Compound  Space group  Case  Theory  Strain energy [meV/atom]  Average in-plane normal stress (+ tensile, − compressive) [GPa]
Cu4InGa3O8  C2/m  +0.8% isotropic strain within the (001) plane  LDA  1.164  2.113